{"compound": "reaction Rh(acac)3* → Rh(acac)2* + acac* on Rh(111) precovered with 2.5 CH3 per nm²", "system": "1.57 nm² cell, acac: acetylacetonate", "method": "harmonic transition-state theory on r²SCAN+rVV10//rev-vdW-DF2", "remark": "the same calculation in rev-vdW-DF2 missed its lab check on clean surfaces' barriers; the layer rearranges into a higher form than its reference, and a lower one may exist; the search may have missed a lower arrangement of the layer; any barrier to entering the layer is left out; DFT didn't follow the whole path; the saddle is mainly another motion than the bond's breaking; the slab's lower magnetic state isn't used; may be too fast, as any rise to the separated fragments isn't counted", "log10 of the reactive uptake coefficient at 300 °C, excluding site blocking by the layer": 0.0}
{"compound": "N2H4* dissociation to 2 NH2* on Mo(110) pre-covered with 6.2 Br atoms/nm²", "system": "cell cross-section 1.12 nm^2", "method": "harmonic transition-state theory on optB88-vdW//rev-vdW-DF2", "remark": "the same calculation in rev-vdW-DF2 missed its lab check on clean surfaces' barriers; any barrier to entering the layer is left out", "log10 of the reactive uptake coefficient at 300 °C, excluding site blocking by the layer": 0.0}
{"compound": "CH3OH(ads) → CH2OH(ads) + H(ads) on Ir(111) at a F precoverage of 3.9 nm⁻²", "system": "cell cross-section 1.03 nm^2", "method": "harmonic transition-state theory on rev-vdW-DF2", "remark": "this method missed its lab check on clean surfaces' barriers; any barrier to entering the layer is left out", "log10 of the reactive uptake coefficient at 300 °C, excluding site blocking by the layer": 0.0}
{"compound": "NH3* → NH2* + H* on acac-precovered Ru(0001) (1.9 acac/nm²)", "system": "1.59 nm² cell, acac: acetylacetonate", "method": "harmonic transition-state theory on rev-vdW-DF2", "remark": "this method missed its lab check on clean surfaces' barriers; the barrier may be too high, as the path starts above the reactants' lowest state; any barrier to entering the layer is left out", "log10 of the reactive uptake coefficient at 300 °C, excluding site blocking by the layer": -2.9}
{"compound": "reaction Cu(acac)2* → Cu(CH3C(O)CHC(CH2)O)(acac)* + H* on Al-terminated θ-CuAl2(001) precovered with 2.7 CH3CH(CH2)CH3 per nm²", "system": "1.83 nm² cell, acac: acetylacetonate", "method": "harmonic transition-state theory on r²SCAN+rVV10//rev-vdW-DF2", "remark": "the same calculation in rev-vdW-DF2 missed its lab check on clean surfaces' barriers; the surface itself rearranges; the search may have missed a lower arrangement of the layer; may be too fast, as any rise to the separated fragments isn't counted", "log10 of the reactive uptake coefficient at 300 °C, excluding site blocking by the layer": 0.0}
{"compound": "Si3H8(ads) → SiH3SiHSiH3(ads) + H(ads) on MoSi2(112) (tetragonal, Si termination, O precoverage 12.1 nm⁻²)", "system": "cell cross-section 1.24 nm^2", "method": "harmonic transition-state theory on rev-vdW-DF2", "remark": "this method missed its lab check on clean surfaces' barriers; the layer has a lower arrangement that the search missed; the surface itself rearranges; may include a further rebuilding of the surface", "log10 of the reactive uptake coefficient at 300 °C, excluding site blocking by the layer": -8.9}